## dimerized Si(100) slab (2×1 reconstruction, one terminal H per dimer atom), band of the antisymmetric C-H stretch of CH3 bonded to N (the lower in wavenumber of 2 such; 5 modes per cell) at the reacting site after the step Si-H* + Hf(NEtMe)4 → Si-Hf(NEtMe)3* + HNEtMe, 1.2 nm² surface cell
DFT-PBEsol results
remark: the product may have lower forms
mean length of the stretching bonds: 1.111 Å

## α-cristobalite SiO2(101) surface with 4.9 single silanol groups per nm², band of the Si-O stretch of O bonded to Hf and Si (mixed with the bend of OH bonded to Hf and Si; one mode per cell) at the reacting site after the step O-HfCl3* + N2H4 → O-HfCl2(NHNH2)* + HCl (earlier: HfCl4 binds at O-H and loses Cl as HCl), 1.6 nm² surface cell
r2SCAN+rVV10 results
remark: the product may have lower forms
mean length of the stretching bonds: 1.609 Å
Cartesian force constant between the bond's two atoms (along the bond): 25.6 eV/Å²
share of the named motion in the band: 38 %